Simulation summary

When rhombohedral CdTi2C (R3m) is calculated with rev-vdW-DF2, the heat of formation is -0.59 eV/atom.